Task: estimate the GGA-PBE result for PdZr$_3$Cu$_4$ (Im-3m).
Answer: density of states within about 0.4 eV of the Fermi level 0.889 states/eV per atom

Q: What does GGA-PBE give for $\mathrm{V_{Co}}^{0}$ (site 1 of 2) in NiCo$_3$Fe$_4$ (I4/mmm) (32-site supercell)?
A: The density of states within about 0.4 eV of the Fermi level is 0.898 states/eV per atom, the spin polarisation near the Fermi level is -65.73 %, the net spin moment of the cell is 66.96 μB and the largest spin moment on one atom is 2.835 μB.

Q: What does r²SCAN give for PtCu$_4$Ca (P-6m2)?
A: The density of states within about 0.4 eV of the Fermi level is 0.293 states/eV per atom and the energy of mixing from CaCu5 and CaPt5 in the P6/mmm structure is -116.7 meV/atom.

Task: estimate the GGA-PBE result for MnP-type PtGe (Pnma).
Answer: density of states within about 0.4 eV of the Fermi level 0.288 states/eV per atom

Task: estimate the rev-vdW-DF2 result for $\mathrm{As_{Te}}$ (next to 3 Ti) in MoTiSe$_2$Te$_2$ (P3m1) (sublattice concentration 1/8).
Answer: density of states within about 0.4 eV of the Fermi level 0.493 states/eV per atom

Task: estimate the r²SCAN result for SnIr$_3$O$_8$ (P2/m).
Answer: density of states within about 0.4 eV of the Fermi level 0.405 states/eV per atom

Q: What does r²SCAN give for $\mathrm{P_{O}}$ in RuO$_2$ (P4$_2$/mnm) (sublattice concentration 1/16)?
A: The density of states within about 0.4 eV of the Fermi level is 0.608 states/eV per atom.

Task: estimate the DFT-LDA result for V substituting for Zr in ZrWC2 (R-3m) (1 in 7).
Answer: density of states within about 0.4 eV of the Fermi level 0.357 states/eV per atom

Q: What does GGA-PBE give for $\mathrm{Mn_{Hf}}$ in MoHfC (P3m1) (sublattice concentration 1/9)?
A: The density of states within about 0.4 eV of the Fermi level is 0.558 states/eV per atom, the spin polarisation near the Fermi level is 1.21 %, the net spin moment of the cell is 1.636 μB and the largest spin moment on one atom is 2.298 μB.

Task: estimate the GGA-PBE result for a neutral Mo vacancy in MoCrAl (I4mm) (27-atom cell).
Answer: density of states within about 0.4 eV of the Fermi level 0.812 states/eV per atom, net spin moment of the cell 0.012 μB and largest spin moment on one atom 0.002 μB

Task: estimate the GGA-PBE result for B2 AuMg (Pm-3m).
Answer: density of states within about 0.4 eV of the Fermi level 0.287 states/eV per atom

Q: What does r²SCAN give for a neutral W vacancy in SnWO4 (I41md) (24-atom cell)?
A: The density of states within about 0.4 eV of the Fermi level is 0.201 states/eV per atom.